When Zr2AgAuCd4 in Amm2 is calculated with MACE-MPA-0 (machine-learned potential) (remark: without LO-TO splitting), the highest zone-center phonon is 167 cm-1. We ran PBEsol on RhNiAl2 in Fm-3m (remark: without LO-TO splitting) and found that its highest zone-center phonon is 336 cm-1. We ran PET-OMat-S (machine-learned potential) on WTi8 in I4/mmm (remark: without LO-TO splitting) and found that its highest zone-center phonon is 236 cm-1. When UFeSn in P-62m is calculated with PET-OMat-S (machine-learned potential) (remark: without LO-TO splitting), the highest zone-center phonon is 269 cm-1. We ran BEEF-vdW on GaBN2 in P-6m2 (remark: doubtful: it relaxed to a cell whose proportions differ from the given one's by over 8%; without LO-TO splitting) and found that its highest zone-center phonon is 1011 cm-1. When Al2BNP2 in Cm is calculated with SevenNet-l3i5 (machine-learned potential) (remark: without LO-TO splitting), the highest zone-center phonon is 831 cm-1. When Mn2Pb3Se3Te2 in R-3m is calculated with PET-OMat-S (machine-learned potential) (remark: without LO-TO splitting), the highest zone-center phonon is 152 cm-1. We ran HSE06 on Ru3MoN2 in P3m1 (remark: without LO-TO splitting) and found that its highest zone-center phonon is 520 cm-1. We ran PET-OMat-S (machine-learned potential) on RbLiCuP in P21/m (remark: without LO-TO splitting) and found that its highest zone-center phonon is 370 cm-1. When VNbTiRu3 in P4mm is calculated with MACE-MPA-0 (machine-learned potential) (remark: without LO-TO splitting), the highest zone-center phonon is 285 cm-1. We ran SevenNet-0 (machine-learned potential) on SrBi2Se6 in P-31m (remark: without LO-TO splitting) and found that its highest zone-center phonon is 154 cm-1. We ran EAM (force field) on Co4AgPd in P4/mmm (remark: without LO-TO splitting) and found that its highest zone-center phonon is 273 cm-1. When TaV5C4 in P4/m is calculated with SevenNet-l3i5 (machine-learned potential) (remark: without LO-TO splitting), the highest zone-center phonon is 612 cm-1. We ran PBEsol on Zn5CrNi2O8 in P4/mmm (remark: without LO-TO splitting) and found that its highest zone-center phonon is 480 cm-1. We ran PBEsol on Ag4NpO5 in I4/m (remark: without LO-TO splitting) and found that its highest zone-center phonon is 598 cm-1. When Mg2Sn2HgTe5 in Cm is calculated with PET-OMAD-S (machine-learned potential) (remark: without LO-TO splitting), the highest zone-center phonon is 191 cm-1.